Simulation summary

According to r²SCAN+rVV10, an O atom (in CHO2; bonded to C, and to Rh of the surface) of reacted HCOOH (split into CHO2 (on Rh) and H (on Rh)) on adsorbate-free Rh(111) (θ = 1.01 nm⁻²) (remark: other products may be lower) has an O–C bond length of 1.25 angstrom, an O(adsorbate)-Rh(surface) bond distance of 2.13 angstrom and a vertical position with respect to the top non-H surface atom prior to adsorption of 2.1 angstrom.
At the r²SCAN+rVV10 level, an O atom (bonded to C, and to Hf of the surface; one of 2 alike) of intact adsorbed CO2 on hydroxylated m-HfO2(-111) slab with 2.3 singly coordinated and 2.3 bridge-bonded OH groups per nm² of surface (θ = 0.76 nm⁻²) (remark: at best metastable, as a reacted form is lower) shows an O–C bond length of 1.24 angstrom, an O(adsorbate)-Hf(surface) bond distance of 2.35 angstrom and a vertical position with respect to the top non-H surface atom prior to adsorption of 0.3 angstrom.